SnGe2SeTe2 [P3m1], (11-20) surface, 8.4 Å film / GGA-PBE / calculated minimum vertical band gap 0.855 eV
orthorhombic Th₂CeO₆ (thorium cerium oxide) [Immm, orthorhombic] / r²SCAN / calculated minimum vertical band gap 2.168 eV
(010)-oriented monoclinic GeSiO₄ surface [P2₁/c, monoclinic], 6.5 Å thin film / HSE06@PBE / calculated minimum vertical band gap 4.843 eV
orthorhombic Cu₂WP₂Cl₂ [Fmm2, orthorhombic], two-dimensional (2D) nanosheet, 1 ML / DFT-LDA / calculated minimum vertical band gap 0.800 eV